ReMoSe$_4$ (#187) by MS2 → density of states within about 0.2 eV of the Fermi level 0.549 states/eV per atom, spin polarisation near the Fermi level 19.33 %, largest spin moment on one atom 0.423 μB
Cu (copper) (#225), at 16 GPa by DFT-LDA → density of states within about 0.2 eV of the Fermi level 0.281 states/eV per atom, mean Fermi velocity 11.24 10⁵ m/s
Ti$_2$HgC$_2$ (#99), on the lattice of Ti2HgN2 by GGA-PBE (remark: doubtful) → density of states within about 0.2 eV of the Fermi level 0.177 states/eV per atom
L12 Pt3Sn (Pm-3m), at 8 GPa by GGA-PBEsol → density of states within about 0.2 eV of the Fermi level 0.295 states/eV per atom, mean Fermi velocity 3.109 10⁵ m/s
AgInCuSn (#31) by GGA-PBEsol → density of states within about 0.2 eV of the Fermi level 0.357 states/eV per atom
IrPt (#221) by GGA-PBEsol → density of states within about 0.2 eV of the Fermi level 1.504 states/eV per atom
NbWS$_4$ (#187), +1.12% shear strain between [1-100] and [11-20] by GFN1-xTB (tight binding) → density of states within about 0.2 eV of the Fermi level 0.740 states/eV per atom, energy relative to the unstrained cell 0.362 meV/atom, shear stress 0.630 GPa
WPCl (#187), at 1 GPa by GGA-PBE → density of states within about 0.2 eV of the Fermi level 0.646 states/eV per atom
ZrTiSiGe (#6), at 12 GPa by r2SCAN+rVV10 → density of states within about 0.2 eV of the Fermi level 0.225 states/eV per atom
ReWS2Se2 (P3m1) by PBE+D3(BJ) → density of states within about 0.2 eV of the Fermi level 0.487 states/eV per atom
NiPb$_3$P$_4$ (#121), at 4 GPa by GGA-PBEsol → density of states within about 0.2 eV of the Fermi level 0.233 states/eV per atom
Lu$_3$NiGa$_5$ (#189) by GGA-PBEsol → density of states within about 0.2 eV of the Fermi level 0.273 states/eV per atom
ScCrGa2 (P4/mmm) by SCAN (remark: not the ground state) → density of states within about 0.2 eV of the Fermi level 0.698 states/eV per atom, mean Fermi velocity 3.094 10⁵ m/s, spin polarisation near the Fermi level 29.21 %, largest spin moment on one atom 2.788 μB
WMo$_2$C$_3$ (#187), -2% uniaxial strain along [1-100] by optB88-vdW → density of states within about 0.2 eV of the Fermi level 0.196 states/eV per atom
Ga$_2$NSb (#115) by PBEsol+D3(BJ) (remark: doubtful) → density of states within about 0.2 eV of the Fermi level 0.338 states/eV per atom
HfTa (#123), on the lattice of NbTa by DFT-LDA → density of states within about 0.2 eV of the Fermi level 1.360 states/eV per atom
Fe5Co2Pt2Ni (P4/mmm), +2% uniaxial strain along [110], other dimensions held by r²SCAN → density of states within about 0.2 eV of the Fermi level 0.614 states/eV per atom, spin polarisation near the Fermi level -56.78 %, largest spin moment on one atom 3.120 μB
Mg$_2$ScTa (#25), +1% biaxial strain in the (001) plane by GGA-PBEsol → density of states within about 0.2 eV of the Fermi level 0.931 states/eV per atom, energy relative to the unstrained cell 0.905 meV/atom, mean in-plane stress, positive in tension 1.016 GPa
VPtSi (#216), on the lattice of VRuSi by GGA-PBEsol → density of states within about 0.2 eV of the Fermi level 0.755 states/eV per atom, mean Fermi velocity 1.940 10⁵ m/s, spin polarisation near the Fermi level 86.36 %, shear modulus (Hill average) 52.58 GPa, Young's modulus (Hill average) 146.8 GPa, elastic constant C11 277.2 GPa
Al2PSb (P4/mmm), at 1.5 GPa by r2SCAN+D3(BJ) → density of states within about 0.2 eV of the Fermi level 0.459 states/eV per atom
W3Mo (P2/m), -2.4% biaxial strain in the (100) plane by GGA-PBE → density of states within about 0.2 eV of the Fermi level 0.494 states/eV per atom, mean Fermi velocity 7.347 10⁵ m/s, energy relative to the unstrained cell 31.20 meV/atom, mean in-plane stress, positive in tension -13.35 GPa
CeScSi-type GdTiGe, -2% biaxial strain in the (001) plane by GGA-PBEsol → density of states within about 0.2 eV of the Fermi level 0.987 states/eV per atom, spin polarisation near the Fermi level -12.77 %, largest spin moment on one atom 7.029 μB, energy relative to the unstrained cell 9.244 meV/atom, mean in-plane stress, positive in tension -3.344 GPa
β-TiPt by PW91 → density of states within about 0.2 eV of the Fermi level 1.437 states/eV per atom, mean Fermi velocity 3.868 10⁵ m/s
Ti$_2$Sn$_2$WSe$_{10}$, sheet by GGA-PBE → density of states within about 0.2 eV of the Fermi level 0.401 states/eV per atom